Task: estimate the PET-OMat-S (machine-learned potential) result for Cu2SiSeTe2 (space group Cmc21).
Answer: lowest optical phonon at the zone centre (negative if imaginary) 36.04 cm⁻¹, mean lattice thermal conductivity at 300 K 3.247 W/(m K) and mean lattice thermal conductivity at 300 K with a single isotope of each element 3.294 W/(m K)